Simulation summary

Crystal, Case, Theory, Remark, Result
"H-covered Ru(0001) (1 ML, fcc sites)", "reaction Ru(tmm)(CO)3 → Ru(CO)3* + tmm* (Ru(tmm)(CO)3 = tricarbonyl(trimethylenemethane)ruthenium), at a gas pressure of 10 Pa, in a 1.01 nm² simulation cell", transition-state theory on r²SCAN+rVV10, this method missed its lab check on sticking probabilities; another reaction may be faster; the saddle may be that of another motion; with estimated vibrations, log10 of the pre-exponential factor for the reaction from the adsorbed state in s⁻¹ at 250 °C 11.8; log10 of the forward rate constant from the adsorbed state (s⁻¹) at 250 °C -3.3
"bare Ru(0001) versus hydroxylated wurtzite ZnO(0001), with 5.6 bridging OH per nm²", "initial uptake of bis(ethylcyclopentadienyl)ruthenium with no inhibitor, P_prec = 10 Pa", transition-state theory on optB88-vdW//r²SCAN+rVV10 (no better than guessing on published processes), "r2SCAN+rVV10 missed its lab check on sticking probabilities; first steps on ideal surfaces, not a film's selectivity; the limits are for a further step that takes 1 s or no time; this approach missed its lab check on selectivity; uptake on Ru(0001) may be too high; uptake on ZnO may be too high", "lower bound on log10(r_uptake on Ru(0001) / r_uptake on ZnO) at 250 °C 8.4; lower bound on log10(r_uptake on Ru(0001) / r_uptake on ZnO) at 350 °C 7.7; upper bound of log_10(r_Ru(0001)/r_ZnO), r = uptake rate, at 250 °C 10.0; upper bound of log_10(r_Ru(0001)/r_ZnO), r = uptake rate, at 350 °C 9.7"
clean TiN(100) surface, "reaction RuO4 → RuO3* + O* at a full inhibitor layer of acetic acid (bound by AcOH → C2H3O2* + ½ H2; 5.6 per nm²), less one molecule per cell,, at a gas pressure of 10 Pa, in a 1.78 nm² simulation cell", transition-state theory on optB88-vdW//r²SCAN+rVV10, not checked against measurements; an unconfirmed saddle; its electronic state is in doubt; with estimated vibrations, "Arrhenius Ea of the reaction from the adsorbed state at 250 °C 0.69 eV; log10 of the forward rate constant from the adsorbed state (s⁻¹) at 250 °C 6.5; log10 kr (reverse reaction, kr in s⁻¹) at 250 °C 11.7; log10(forward TOF / s⁻¹) at 250 °C, without the back reaction 4.3"
"HfO2(-111) (monoclinic, hydroxylated, terminal OH 2.3/nm², bridging OH 2.3/nm²)", "reaction O-H* + HfCl4 → O-HfCl3* + HCl at a full inhibitor layer of (dimethylamino)trimethylsilane (bound by SiMe3(NMe2) + H* → SiC3H9* + C2H7N; 3.1 per nm²), less one molecule per cell,, at a gas pressure of 10 Pa, in a 1.31 nm² simulation cell", transition-state theory on ωB97M-V//r²SCAN+rVV10, "not checked against measurements; from a constrained structure, not a true saddle; the reference layer relaxed to a lower form; with estimated vibrations", Arrhenius Ea of the reaction from the adsorbed state at 250 °C 1.57 eV; log10 of the forward rate constant from the adsorbed state (s⁻¹) at 250 °C -1.4; log10 of the reactive sticking coefficient at 250 °C 0.0
bare W(110), "reaction [C4H10O3P]H* + Hf(OtBu)4 → [C4H10O3P]Hf(OtBu)3* + tBuOH (Hf(OtBu)4 = tetrakis(tert-butoxo)hafnium) at a full inhibitor layer of butylphosphonic acid (bound by BuPO3H2 → PC4H10O3* + ½ H2; 5.4 per nm²), less one molecule per cell,, 1.48 nm² cell, gas at 10 Pa", transition-state theory on rev-vdW-DF2//r²SCAN+rVV10, "not checked against measurements; a product has no bond to the surface, and might desorb; the reference layer relaxed to a lower form; with estimated vibrations", log10[k_des(product) (s⁻¹)] at 250 °C 12.3
clean (110) facet of Cu, "reaction Ru(EtCp)2 → Ru(EtCp)* + EtCp* (Ru(EtCp)2 = bis(ethylcyclopentadienyl)ruthenium), simulation cell cross-section 1.08 nm²", RPBE//r²SCAN+rVV10, r2SCAN+rVV10 missed its lab check on barriers; the saddle covers only part of the step, ΔE‡ relative to the separated reactants 2.39 eV
amorphous MoO3 with 4.1 OH per nm² (a model of molybdenum's native oxide), "reaction Ru(EtCp)2 → C14H17Ru* + H* (by C-H scission; Ru(EtCp)2 = bis(ethylcyclopentadienyl)ruthenium) at a full inhibitor layer of (dimethylamino)trimethylsilane (bound by SiMe3(NMe2) + H* → SiC3H9* + C2H7N; 2.7 per nm²), less one molecule per cell,, 1.46 nm² cell, gas at 10 Pa", transition-state theory on optB88-vdW//r²SCAN+rVV10, "not checked against measurements; a lower path may exist; a surface atom is drawn up, over an unknown barrier; from a constrained structure, not a true saddle; one patch of a glass that a learned potential made; with estimated vibrations", "Arrhenius Ea of the reaction from the adsorbed state at 250 °C 1.35 eV; log10 of the forward rate constant from the adsorbed state (s⁻¹) at 250 °C 0.5; log10 kr (reverse reaction, kr in s⁻¹) at 250 °C 10.9; log10(forward TOF / s⁻¹) at 250 °C, without the back reaction -0.2"
methylated amorphous SiO2 with 2.8 Si-CH3/nm² and 1.4 OH/nm² (model of SiOCH), "N2H4 adsorbed on a full inhibitor layer of acetic acid (bound by AcOH + OH* → C2H3O2* + H2O; 0.7 per nm²), at a gas pressure of 10 Pa, in a 1.45 nm² simulation cell", transition-state theory on rev-vdW-DF2//r²SCAN+rVV10, r2SCAN+rVV10 missed its lab check on layers' densities and losses; one patch of a glass that a learned potential made; the slab may have a lower form, "base-10 logarithm of the equilibrium fractional coverage of the intact adsorbate at 250 °C, without reactions -8.7"
"Si0.5Ge0.5(100)-(2×1), with one H on each dimer atom", "reaction Ge-H* + MoO2Cl2 → Ge-Cl* + MoHO2Cl, 1.22 nm² cell, gas at 10 Pa", transition-state theory on optB88-vdW//r²SCAN+rVV10, r2SCAN+rVV10 missed its lab check on sticking probabilities; one random arrangement of the alloy, "Arrhenius Ea of the reaction from the adsorbed state at 250 °C 0.78 eV; log10 of the forward rate constant from the adsorbed state (s⁻¹) at 250 °C 4.8; log10 kr (reverse reaction, kr in s⁻¹) at 250 °C 10.4; log10 of the reactive sticking coefficient at 250 °C -7.7"
amorphous Si3N4 with surface densities of 4.3 NH2 and 4.3 NH per nm², "reaction N-H* + SiCl4 → N-SiCl3* + HCl, at a gas pressure of 10 Pa, in a 1.16 nm² simulation cell", transition-state theory on r²SCAN+rVV10, "this method missed its lab check on sticking probabilities; a lower path may exist; an adduct forms first, over the path's highest saddle; its edge-sharing tetrahedra may be unusually reactive; one patch of a glass that a learned potential made; the slab has a lower form", log10 of the reactive sticking coefficient at 250 °C -2.9
"Co native oxide surface model: wurtzite CoO(0001), 5.7 OH/nm², all bridging", "reaction C4H12NOSi* + H2 → C4H13NOSi + H* at a full inhibitor layer of bis(dimethylamino)dimethylsilane (bound by SiMe2(NMe2)2 + H* → SiC4H12N* + C2H7N; 2.8 per nm²), at a gas pressure of 10 Pa, in a 1.40 nm² simulation cell", transition-state theory on optB88-vdW//r²SCAN+rVV10, r2SCAN+rVV10 missed its lab check on layers' densities and losses; this method nearly closes the oxide's gap, "lg(r_net / s⁻¹) per site, competing pathways excluded, T = 150 °C -6.9; lg(r_net / s⁻¹) per site, competing pathways excluded, T = 250 °C -3.9; lg(r_net / s⁻¹) per site, competing pathways excluded, T = 350 °C -2.5; lg(r_net / s⁻¹) per site, competing pathways excluded, T = 450 °C -1.7"
"model Ru native oxide: disordered RuO2 overlayer on Ru(0001), 3.8 OH per nm²", "tetrakis(dimethylamido)hafnium adsorbed on a full inhibitor layer of acetylacetone (enol) (bound by Hacac + OH* → C5H7O2* + H2O; 2.5 per nm²), less one molecule per cell,, simulation cell cross-section 1.57 nm²", transition-state theory on rev-vdW-DF2//r²SCAN+rVV10, not checked against measurements; its electronic state is in doubt; one patch of a glass that a learned potential made; with estimated vibrations, molecular desorption activation energy from the local Arrhenius slope at 250 °C 1.21 eV; base-10 logarithm of the rate constant for desorption of the intact molecule in s⁻¹ at 150 °C 4.7; base-10 logarithm of the rate constant for desorption of the intact molecule in s⁻¹ at 250 °C 7.4; base-10 logarithm of the rate constant for desorption of the intact molecule in s⁻¹ at 350 °C 9.3
bare Pt(111), "reaction MoO2(acac)2 → MoO2(acac)* + acac* (MoO2(acac)2 = bis(acetylacetonato)dioxomolybdenum), 1.67 nm² cell", r²SCAN+rVV10, this method missed its lab check on barriers; a lower path may exist; a structure isn't fully relaxed; the saddle covers only part of the step, activation energy from the adsorbed state 1.64 eV; ΔE‡ relative to the separated reactants -0.99 eV
Ge(100)-(2×1):H with one H per dimer atom, "reaction Ge-H* + AsH3 → Ge-AsH2* + H2, simulation cell cross-section 1.28 nm²", ωB97M-V//r²SCAN+rVV10, r2SCAN+rVV10 missed its lab check on barriers; a lower path may exist, activation energy from the adsorbed state 2.40 eV; ΔE‡ relative to the separated reactants 2.10 eV
"rutile SnO2(110), hydroxylated (terminal OH: 4.7 nm⁻², bridging OH: 4.7 nm⁻²)", "reaction O-H* + MoOCl4 → O-MoOCl3* + HCl, simulation cell cross-section 1.29 nm²", optB88-vdW//r²SCAN+rVV10, r2SCAN+rVV10 missed its lab check on barriers; a higher saddle may lie on the way; a lower path may exist; other bonds change too; sensitive to the slab's thickness; the products lie above the transition state; the saddle covers only an earlier part of the step; the saddle covers only part of the step; the saddle may be that of another motion, greatest barrier out of a local minimum on the reaction path 0.18 eV
adsorbate-free (111) surface of CoSi2 whose outermost trilayer is Si-Co-Si, "reaction [C5H14NSi]* + Ru(tmm)(CO)3 → [C5H14NSi]Ru(tmm)(CO)2* + CO (Ru(tmm)(CO)3 = tricarbonyl(trimethylenemethane)ruthenium) at a full inhibitor layer of (dimethylamino)trimethylsilane (bound by SiMe3(NMe2) → SiC5H14N* + H*; 2.7 per nm²), less one molecule per cell,, at a gas pressure of 10 Pa, in a 1.10 nm² simulation cell", transition-state theory on r²SCAN+rVV10, "not checked against measurements; from a constrained structure, not a true saddle; with estimated vibrations", log10 of the pre-exponential factor for the reaction from the adsorbed state in s⁻¹ at 250 °C 10.7; log10 of the forward rate constant from the adsorbed state (s⁻¹) at 250 °C -17.0